| formula | symmetry | functional | stiffness matrix element C11 [GPa] | stiffness matrix element C12 [GPa] | stiffness matrix element C13 [GPa] | stiffness matrix element C33 [GPa] | stiffness matrix element C44 [GPa] | stiffness matrix element C66 [GPa] |
|---|---|---|---|---|---|---|---|---|
| Ni3Pt | P4/mmm, No. 123 | r2SCAN | 339 | 172 | 186 | 259 | 140 | 85.5 |